single Zr adatom at a close-packed step on vicinal Mo(110)
functional: r²SCAN+rVV10
remark: this method missed its lab check on barriers; the slab's magnetism may be an artefact
migration barrier on the upper terrace, by hopping: 0.314 eV
ledge diffusion barrier, hopping at the foot of the step: 0.461 eV
step-down diffusion barrier via the hopping mechanism, relative to the upper-edge site: 1.468 eV
ΔEES for the hopping mechanism, ETS(descent) − ETS(terrace): 1.566 eV
descent saddle-point energy for the exchange mechanism, relative to the upper-edge adsorption site: 0.973 eV
Schwoebel barrier for exchange at the step edge (descent saddle less terrace saddle): 1.071 eV

single Rh adatom at a square-microfacet (A-type) step on the Pd(111) surface
functional: RPBE
remark: the same calculation in r2SCAN+rVV10 missed its lab check on barriers; the adatom is metastable, as it's lower once it enters or rearranges the surface; the slab's magnetism may be an artefact
migration barrier on the upper terrace, by hopping: 0.056 eV
ledge diffusion barrier, hopping at the foot of the step: 0.548 eV
step-down diffusion barrier via the hopping mechanism, relative to the upper-edge site: 0.598 eV
ΔEES for the hopping mechanism, ETS(descent) − ETS(terrace): 0.559 eV
descent saddle-point energy for the exchange mechanism, relative to the upper-edge adsorption site: 0.098 eV
Schwoebel barrier for exchange at the step edge (descent saddle less terrace saddle): 0.059 eV

single Ta adatom at a square-microfacet (A-type) step on the Os(0001) surface
functional: RPBE
remark: the same calculation in r2SCAN+rVV10 missed its lab check on barriers
migration barrier on the upper terrace, by hopping: 0.573 eV
ledge diffusion barrier, hopping at the foot of the step: 1.143 eV
step-down diffusion barrier via the hopping mechanism, relative to the upper-edge site: 1.147 eV
ΔEES for the hopping mechanism, ETS(descent) − ETS(terrace): 0.704 eV
descent saddle-point energy for the exchange mechanism, relative to the upper-edge adsorption site: 0.853 eV
Schwoebel barrier for exchange at the step edge (descent saddle less terrace saddle): 0.410 eV

isolated Ni adatom at the B-type step (triangular microfacet) on Ag(111)
functional: r²SCAN+rVV10
remark: this method missed its lab check on barriers
migration barrier on the upper terrace, by hopping: 0.066 eV
ledge diffusion barrier, hopping at the foot of the step: 0.313 eV
step-down diffusion barrier via the hopping mechanism, relative to the upper-edge site: 0.421 eV
ΔEES for the hopping mechanism, ETS(descent) − ETS(terrace): 0.358 eV
descent saddle-point energy for the exchange mechanism, relative to the upper-edge adsorption site: 0.082 eV
Schwoebel barrier for exchange at the step edge (descent saddle less terrace saddle): 0.020 eV